PBEsol predicts that the band of the symmetric Ru-Si stretch of SiH bonded to three Ru (one mode per cell) at the reacting site after the step SiH3(NiPr2) → SiH3* + NiPr2* on bare Ru(0001) (1.0 nm² cell) (remark: such values missed their lab check in r2SCAN+rVV10; the product may have lower forms) has a harm. freq. of 405 cm-1.
r2SCAN+rVV10 gives the band of the antisymmetric C-H stretch of CH3 bonded to N (the lower in wavenumber of 2 such; 3 modes per cell) at the reacting site after the step N-H* + Hf(NEtMe)4 → N-Hf(NEtMe)3* + HNEtMe on dimerized Si(100)-(2×1) slab with one Si–NH<sub>2</sub> and one Si–H bond per dimer (all Si–NH<sub>2</sub> on the same side of the row) (1.2 nm² cell) (remark: the product may have lower forms) an intensity-weighted harmonic frequency ΣI_iω_i/ΣI_i of 2968 cm-1, a 0→1 transition wavenumber (Morse oscillator estimate) of 2835 cm-1 and a harmonic frequency with H replaced by D of 2196 cm-1.
PBEsol at r2SCAN's lattice predicts that the Si–C complex (SiHf–CO) in ordered Hf<sub>0.5</sub>Zr<sub>0.5</sub>O<sub>2</sub> (Pc, #7) (polar orthorhombic phase, Hf and Zr in alternate (001) planes, charge +2, at a 4-fold site of O, C1 symmetry, local vibrational mode: the highest of 3) (remark: its lab check passed, but had no case like this) has a harm. freq. of 992 cm-1.
HSE06 at r2SCAN's lattice gives the Si–F complex (SiY–FO) in cubic yttrium(III) oxide (charge -1, C1 symmetry, local vibrational mode: the 2nd highest of 2, mainly a stretch of O-Si) (remark: its lab check passed, but had no case like this) a harm. freq. of 728 cm-1.
r2SCAN+rVV10 predicts that the band of the scissor of CH2 bonded to C and Zn (one mode per cell) at the reacting site after the step ZnEt2 → ZnEt* + Et* on clean (110) surface of molybdenum (1.1 nm² cell) (remark: such values missed their lab check in r2SCAN+rVV10; the product may have lower forms) has a harm. freq. of 1437 cm-1.
rev-vdW-DF2 predicts that the band of the O-H stretch of hydrogen-bonded OH bonded to two Hf (one mode per cell) at the reacting site before the step O-H* + O-MoO2Cl* → (O)2MoO2* + HCl (earlier: MoO2Cl2 binds at O-H and loses Cl as HCl) on OH-terminated monoclinic HfO<sub>2</sub>(001) (7.6 bridging OH nm⁻²) (1.1 nm² cell) (remark: such values missed their lab check in r2SCAN+rVV10) has a harm. freq. of 2803 cm-1.
r2SCAN gives B on Mg's site in MgO (Fm-3m) (charge 0, C3v symmetry, local vibrational mode: the highest of 2) (remark: its lab check passed, but had no case like this) a harm. freq. of 770 cm-1 and a harmonic LVM frequency for ¹⁰B instead of ¹¹B at the defect B site of 796 cm-1.
HSE06 predicts that the H–N complex (H<sub>i</sub>–N<sub>S</sub>) in tungstenite (tungsten disulphide) (P6<sub>3</sub>/mmc, #194) (2H polytype, at the measured lattice, charge 0, C3v symmetry, local vibrational mode: the 3rd highest of 4) has a harm. freq. of 638 cm-1.